intermetallic NbW3 (010) (#65), 4.5 Å film / DFT (r2SCAN) / density of states within about 0.2 eV of the Fermi level: 0.879 states/eV per atom
AuCu3-type LaBi3 / DFT (PBEsol) / volume: 30.1 Å³ per atom
GeSi3 (11-20) (#156), 3.9 Å film, hydrogen-capped / DFT-LDA (remark: doubtful: it includes the strain energy of another functional's geometry) / surface energy relative to the bulk and H2 molecules: 0.075 J/m²
InSbTeSe2, two-dimensional (2D) nanosheet / DFT (r2SCAN) (remark: doubtful: it includes the strain energy of another functional's geometry) / energy of mixing from InSbSe3 and InSbTe3 as such sheets: 2.885 meV/atom
Sr7CaIn2Bi2 (Fmm2) / DFT (r2SCAN) / volume: 40.2 Å³ per atom
Si2CGe (#156), N substitutional on C (site 1 of 2), 1 in 8 / r2SCAN+rVV10 / density of states within about 0.4 eV of the Fermi level: 0.164 states/eV per atom
Pb3SSe2 (Immm), (001) surface, 6.4 Å film / revTPSS (remark: doubtful: it includes the strain energy of another functional's geometry) / surface energy: 0.54 J/m²
WSiC2 (11-20) (#160), 7.7 Å film / DFT (PBEsol) / surface energy: 2.18 J/m²
TaNbC2 (P-6m2), neutral Ta vacancy, 32-atom cell, from the pure elements / DFT (PBEsol) / defect formation energy: 4.95 eV
indium aluminum phosphide (InAl2P3) (#25), neutral P vacancy (site 4 of 4), 24-atom cell, from the pure elements / DFT (r2SCAN) / defect formation energy: 4.87 eV
Ta6CN2 (#162) / DFT (PBEsol) / density of states within about 0.4 eV of the Fermi level: 0.322 states/eV per atom
molybdenum tungsten sulfide (MoW2S6) (#8), two-dimensional (2D) nanosheet, 2 layers / r2SCAN+D3(BJ) (remark: doubtful) / electron affinity: 4.22 eV
Ba4Zr2SnPbO12 (#139) / vdW-DF-C09 / mean electron mass: 0.23 electron masses
In2Al8P5SbAs4 (#8) / DFT (PBE) / energy of formation: -0.43 eV per atom
cadmium zinc telluride (CdZnTe2) (#160), (11-20) surface, 4.5 Å film / MACE-MPA-0 (machine-learned potential) / surface energy: 0.14 J/m²
tantalum rhenium sulfide (TaReS4) (#6) / PBE+D3(BJ) / mean spacing of the layers: 6.017 Å